Computed values

Q: What does r2SCAN give for tetragonal Cs2AgF6 in I4/mmm?
A: The ΔE_f is -2.04 eV atom⁻¹.